Computed values

AlB2-type niobium diboride (space group P6/mmm), dilute-limit Zn incorporation / DFT (PBEsol) / heat of solution of Zn on Nb's site: 1.38 eV / heat of solution of Zn on Nb's site at saturation: 1.38 eV / change of volume by one atom of Zn on Nb's site: -0.8 Å³